{"compound": "gaseous Zn(OiPr)⁺", "system": "singlet, cation of: isopropoxozinc", "method": "ωB97X-D3(BJ)", "remark": "the ion is at best metastable", "Zn–O distance [Å]": 1.783}
{"compound": "intermediate in the aqueous cleavage of the Zn-O bond of Zn(OH)(H2O)2-OSn(OH)3 (a cluster model of an oxide of In, Ga, Zn or Sn, such as IGZO or ITO) by H2O2 (keeping its O-O bond)", "system": "3 further explicit waters, etchant at 1 mol/L, a path on which the metal first binds the new group; at this point: with the bond whole and a new group other than water on the metal", "method": "B3LYP-D4/C-PCM", "internuclear distance of the scissile Zn–O bond to the leaving group [Å]": 1.996}
{"compound": "second transition state in the aqueous cleavage of the Zn-O bond of Zn(OH)(H2O)2-OIn(OH)2(H2O) (a cluster model of an oxide of In, Ga, Zn or Sn, such as IGZO or ITO) by oxalic acid", "system": "3 further explicit waters, etchant at 1 mol/L, a path on which the metal first binds the new group; at this point: Zn-O forms", "method": "B3LYP-D4/C-PCM", "remark": "the vibrations don't confirm a saddle", "internuclear distance of the scissile Zn–O bond to the leaving group [Å]": 1.960, "modulus of the imaginary frequency ωi [cm^-1]": 26, "bond-forming Zn–O distance [Å]": 2.978, "angle θ between the incipient bond and the bond to the leaving group (LG) [°]": 84}
{"compound": "transition state in the aqueous cleavage of the Zn-O bond of Zn(OH)(H2O)2-OZn(OH)(H2O)2 (a cluster model of an oxide of In, Ga, Zn or Sn, such as IGZO or ITO) by OH⁻", "system": "3 further explicit waters, etchant at 1 mol/L, hydrolysis; at this point: Zn-O forms and Zn-O breaks", "method": "B3LYP-D4/C-PCM", "internuclear distance of the scissile Zn–O bond to the leaving group [Å]": 2.596, "modulus of the imaginary frequency ωi [cm^-1]": 126, "bond-forming Zn–O distance [Å]": 2.159, "angle θ between the incipient bond and the bond to the leaving group (LG) [°]": 63}
{"compound": "the transition state in the aqueous cleavage of the Zn-O bond of Zn(OH)(H2O)2-OIn(OH)2(H2O) (a cluster model of an oxide of In, Ga, Zn or Sn, such as IGZO or ITO) by acid hydrolysis with H3O⁺", "system": "3 further explicit waters, etchant at 1 mol/L, hydrolysis; at this point: Zn-O breaks", "method": "B3LYP-D4/C-PCM", "internuclear distance of the scissile Zn–O bond to the leaving group [Å]": 2.782, "modulus of the imaginary frequency ωi [cm^-1]": 95}
{"compound": "second transition state in the aqueous cleavage of the Zn-O bond of Zn(OH)(H2O)2-OGa(OH)2(H2O) (a cluster model of an oxide of In, Ga, Zn or Sn, such as IGZO or ITO) by oxalic acid", "system": "3 further explicit waters, etchant at 1 mol/L, a path on which the metal first binds the new group; at this point: Zn-O forms", "method": "B3LYP-D4/C-PCM", "internuclear distance of the scissile Zn–O bond to the leaving group [Å]": 2.018, "modulus of the imaginary frequency ωi [cm^-1]": 32, "bond-forming Zn–O distance [Å]": 2.877, "angle θ between the incipient bond and the bond to the leaving group (LG) [°]": 73}
{"compound": "gaseous Zn(OSiH3)⁺", "system": "singlet, cation of: (siloxo)zinc", "method": "ωB97X-D3(BJ)", "remark": "the ion is at best metastable", "Zn–O distance [Å]": 1.730}
{"compound": "first intermediate in the aqueous cleavage of the Zn-O bond of Zn(OH)(H2O)2-OSn(OH)3 (a cluster model of an oxide of In, Ga, Zn or Sn, such as IGZO or ITO) by HF with H3O⁺", "system": "3 further explicit waters, etchant at 1 mol/L, its parts already together, a path on which the metal first binds the new group; at this point: with the bond whole and a new group other than water on the metal", "method": "B3LYP-D4/C-PCM", "internuclear distance of the scissile Zn–O bond to the leaving group [Å]": 2.046, "Zn–F bond distance (new bond) [Å]": 2.004, "new bond–leaving group bond angle [°]": 89}